When Br4Cl2SeTl2 (space group I4/m, No. 87) is calculated with HSE06, the computed lowest direct band-gap energy E_dir is 2.704 eV.
We ran HSE06+D3 on SiS (silicon(II) sulfide) (space group Cmc21, No. 36) and found that its computed lowest direct band-gap energy E_dir is 0.947 eV.
When the (11-20) surface of SrCaNF (space group R3m) (9.0 Å film) is calculated with HSE06, the computed lowest direct band-gap energy E_dir is 1.439 eV.
When C2F6O6S2Zn (space group R-3, No. 148) is calculated with HSEsol, the computed lowest direct band-gap energy E_dir is 8.234 eV.